* gaseous AlCl2(StBu): PBE0-D3(BJ) interatomic distance between the central aluminum atom and the chlorine atom of the ligand 2.089 angstrom, interatomic distance between the central aluminum atom and the sulfur atom of the ligand 2.148 angstrom, IAO partial charge of the central Al atom 0.91 e, atoms-in-molecules (AIM) charge of the central Al atom 2.34 e
* dissociative electron attachment to gas-phase NiCl₂(AsH₃) yielding Cl⁻ and NiCl(AsH₃): r2SCAN-D4//ωB97X-D3(BJ) (remark: not checked against measurements) thermochemical threshold at 0 K -0.26 eV
* Si dangling bond backed by two C and one N near the nitrided SiO₂/4H-SiC(112̄0) interface, 0.6 Å into the 4H-SiC from interface 1, total charge 0, reaction: Si• + HF → Si-F + H: RPBE + transition-state theory with a kT/h prefactor (remark: one path at one site in one model; not checked against measurements) log₁₀ of the forward reaction rate (s⁻¹) including zero-point energy at 125 °C 6.7, log₁₀ of the forward reaction rate (s⁻¹) including zero-point energy at 400 °C 9.5
* one Li atom on free-standing monolayer h-BN with a Stone-Wales defect, at the transition state for passing through: r2SCAN+rVV10 (remark: the atom heals the defect) Δz from the sheet mid-plane (positive upward) 0.01 angstrom, Bader charge on the Li atom 0.86 e, Hirshfeld-partitioned spin magnetization on Li 0.01 μB, net magnetic moment (spin) 1 μB, minimum Li–N distance 1.68 angstrom, minimum Li–B distance 1.88 angstrom
* wurtzite GaN (P6₃mc), Fᵢ-Fᵢ associate, charge -1, spin 1/2, about Cs symmetry, nucleus: N with 4 Ga at 1.92 to 1.97 Å, 2.69 Å from the atom with the most spin, mean of 2 alike: hybrid DFT (HSE06) a_iso(¹⁴N) 9.53 MHz, axial part b of the ¹⁴N hyperfine interaction (A∥ = a_iso + 2b) 2.79 MHz, ¹⁴N nuclear quadrupole coupling constant -0.58 MHz, quadrupolar asymmetry parameter η_Q 0.38, local spin population from Voronoi analysis 0.048 electrons, atomic s spin population ρ_s (PAW sphere) 0.004 electrons
* perovskite SrTiO₃:In,Ta (1 In_Ti + 1 Ta_Ti per 8 f.u.), lowest arrangement found, stress-free, space group P1: HSE06 on r2SCAN+rVV10 geometries (remark: not checked against measurements; functionals give different space groups) calculated energy band gap 3.5 eV
* gaseous TiCl3(CO), name: carbonyltrichlorotitanium: ωB97M-V//ωB97X-D3(BJ) (remark: not checked against measurements) IP_ad 8.32 eV
* cleavage of the Si–Ge bond by aqueous OH⁻ in the SiH₂F-GeH₃ cluster model of SiGe, 3 further explicit waters, etchant at 1 mol/L, associative path: ωB97M-V/SMD//B3LYP-D4 (remark: this method missed its lab check; no saddle was found, so a constrained structure stands in for it; in ωB97M-V/SMD it lies below a neighboring minimum, so is no barrier from that side) activation free energy ΔG‡ from the isolated reactants to TS1 at 25 °C (H transfer with formation of the Si-O bond) 30.3 kJ/mol
* gas-phase formation of TiCl₃I and AlClI₂ from TiCl₄ and AlI₃ via ligand exchange: collision-limit rate theory on r2SCAN-D4//ωB97X-D3(BJ) (remark: not checked against measurements; no saddle was found, and the real rate may be far lower) upper-bound log₁₀[k_∞(100 °C)/(cm³ molec⁻¹ s⁻¹)] -9.7, upper-bound log₁₀[k_∞(200 °C)/(cm³ molec⁻¹ s⁻¹)] -9.7, upper-bound log₁₀[k_∞(300 °C)/(cm³ molec⁻¹ s⁻¹)] -9.6, upper-bound log₁₀[k_∞(400 °C)/(cm³ molec⁻¹ s⁻¹)] -9.6
* methylated amorphous SiO2 (a model of SiOCH), with 2.8 Si-CH3 and 1.4 OH per nm², inhibitor layer of FC6H4NH2 (bound by FC6H4NH2 → C6H5NF* + H*, opening a bond of the surface), 1.45 nm² cell: rev-vdW-DF2//r2SCAN+rVV10 (remark: r2SCAN+rVV10 missed its lab check on layers' densities and losses; one patch of a glass that a learned potential made; the slab may have a lower form; this layer may not form) reaction energy per added molecule from 0 to 0.7 per nm² -0.86 eV, reaction energy per added molecule from 0.7 to 1.4 per nm² -0.78 eV, reaction energy per added molecule from 1.4 to 2.1 per nm² -0.21 eV, reaction energy per added molecule from 2.1 to 2.8 per nm² -0.21 eV, reaction energy per added molecule from 2.8 to 3.4 per nm² -0.32 eV, reaction energy per added molecule from 3.4 to 4.1 per nm² 0.03 eV
* Na–Sc pair (neutral atoms, isolated), lowest electronic state found, head-on collision, by centre-of-mass energy: scalar-relativistic MP2 (remark: not checked against measurements) classical turning point at 1 eV 2.464 angstrom, classical turning point at 3 eV 1.907 angstrom, classical turning point at 10 eV 1.491 angstrom, classical turning point at 30 eV 1.191 angstrom, classical turning point at 100 eV 0.862 angstrom, classical turning point at 300 eV 0.608 angstrom
* Sc₉Ni₅Ge₈ (Immm), r2SCAN structure, axes a < b < c: r2SCAN+SOC + Boltzmann transport with a constant mean free path (remark: the same calculation in r2SCAN missed its lab check; may not be converged; so anisotropic that a polycrystal's value can lie far from the mean) 295 K Hall concentration (unsigned, from the mean Hall coefficient) 2.81 ×10²² cm⁻³, Hall mobility per nm of mean free path at 295 K 0.846 cm² V⁻¹ s⁻¹
* TlCu₄S₃ (P4/mmm), r2SCAN structure: LAK ρ₀λ product along a (constant mean free path approximation) 21.6 ×10⁻¹⁶ Ω m², c-axis ρ₀λ figure of merit in the constant-mean-free-path approximation 88.9 ×10⁻¹⁶ Ω m², constant-mean-free-path ρλ (harmonic mean over the three principal axes) 28.9 ×10⁻¹⁶ Ω m²
* non-crystalline TiO₂ with 4.1 surface OH groups per square nanometer, reaction O-H* + HfCp2Me2 → O-Hf(C5H5)Me2* + CpH (HfCp2Me2 = bis(cyclopentadienyl)dimethylhafnium), 1.46 nm² cell, gas at 10 Pa: transition-state theory on r2SCAN+rVV10 (remark: this method missed its lab check on sticking probabilities; one patch of a glass that a learned potential made; with estimated vibrations) log10 of the net rate per site in s⁻¹ at 150 °C, ignoring competing reactions -3.4, log10 of the net rate per site in s⁻¹ at 250 °C, ignoring competing reactions -3.2, log10 of the net rate per site in s⁻¹ at 350 °C, ignoring competing reactions -3.1, log10 of the net rate per site in s⁻¹ at 450 °C, ignoring competing reactions -3.0
* an isolated pair of neutral Rh and Cs atoms, lowest electronic state found, head-on collision, by centre-of-mass energy: scalar-relativistic PBE0 (remark: not checked against measurements) classical turning point at 1 eV 1.918 angstrom, classical turning point at 3 eV 1.834 angstrom, classical turning point at 10 eV 1.670 angstrom, classical turning point at 30 eV 1.468 angstrom, classical turning point at 100 eV 1.216 angstrom, classical turning point at 300 eV 0.980 angstrom
* gas-phase dissociative ionization e⁻ + nHexNH2 → CH3CH2CH2CH2CH2CHNH2 + H⁺ + 2 e⁻, parent molecule: hexylamine: r2SCAN-D4//ωB97X-D3(BJ) thermochemical threshold at 0 K 17.25 eV